DFT results

PW91 run on rutile VO2 (space group P42/mnm), +2% uniaxial strain along [001] finished: calculated energy band gap = 0.00 eV; vs experimental value: unstrained VO2 (monoclinic): band gap = 0.7 eV (semiconducting phase below 68 C)